Computed values

Compound & Symmetry & System & experiment & Functional & Remark & Result \\
\hline
BiCuOTe (100) surface & P4/nmm, No. 129 & thickness t = 4.0 Å & bulk BiCuOTe (P4/nmm): optical gap = 0.4 eV (optical absorption) & r2SCAN meta-GGA & doubtful: so small a gap may close between the k-points & calculated band gap Eg 0.07 eV \\
zinc silicon nitride (ZnSiN₂) & R3m, No. 160 & - & - & SevenNet-l3i5 (machine-learned potential) & - & volume 10.7 Å³/atom \\
Ge₂ScGaTe₅ & P3m1, No. 156 & - & - & HSE06 hybrid DFT & - & calculated band gap Eg 0.00 eV \\
InGaO₃ (11-20) surface & R3c, No. 161 & thickness t = 7.9 Å & - & DFT (PBEsol) & - & surface energy γ 1.27 J/m^2 \\
tantalum phosphide (TaP) & I4₁md, No. 109 & (110) surface, thickness t = 7.0 Å & - & r2SCAN meta-GGA & doubtful: it includes the strain energy of another functional's geometry & surface energy γ 2.40 J/m^2 \\
Zr5Al2C3 & R-3m & neutral Al-on-Zr antisite (site 1 of 3), 30-atom cell, from the pure elements & - & PET-OMat-S (machine-learned potential) & - & E_form 3.70 eV \\
SnCdI₄ & C2/m, No. 12 & - & - & rev-vdW-DF2 & - & average bond length from I to its 3 closest atoms 3.109 Å \\
Fe3Co2Pt & P4/mmm & (110) surface, 5.9 Å film & - & DFT (PBE) & - & vacuum work function 4.85 eV \\
Ag₂SrSi₂ (100) surface & I4/mmm, No. 139 & thickness t = 6.6 Å & - & vdW-DF-C09 & doubtful: it includes the strain energy of another functional's geometry & surface energy γ 1.34 J/m^2 \\
Ti3W3Ir2 & Pmm2 & Ta substituting for W (site 1 of 2), 16.7% Ta & - & r2SCAN meta-GGA & - & density of states within about 0.4 eV of the Fermi energy 0.652 states/eV per atom \\
ZrLi₂TeO₆ & R3, No. 146 & Ni_Li (site 2 of 2), substituted fraction x = 1/8 & - & r2SCAN meta-GGA & doubtful: the moment doesn't fit the electron count, so bands are partly filled on this k-mesh & net spin magnetisation per cell 2.108 μB; largest atomic spin magnetic moment 1.630 μB \\
Ga₂Sc₆CN₇ & Cm, No. 8 & dopants close together & - & PET-OMat-S (machine-learned potential) & doubtful: the cells may differ in a second way, such as a distortion that only some of them made, so their differences needn't come from the stated change & E_int of the pair (< 0 for attraction) -0.368 eV \\
rhodium metal (Rh) & P6₃/mmc, No. 194 & neutral Oᵢ, supercell of 36 atoms & - & DFT (PBEsol) & - & density of states within about 0.4 eV of the Fermi energy 1.377 states/eV per atom \\
Hf2ZrCN & R3m & O substituting for N, 1 in 7 & - & LAK & doubtful: the average over energy may be far from the value at the Fermi level itself, and can even change the other way & density of states within about 0.4 eV of the Fermi energy 0.446 states/eV per atom \\
WTaGe₂Si₂ (100) surface & C2/m, No. 12 & thickness t = 8.2 Å & - & r2SCAN meta-GGA & - & vacuum work function 4.43 eV \\
1T-HfSe2 & P-3m1 & sheet, 2 layers & - & rVV10 & - & ionisation energy 5.52 eV \\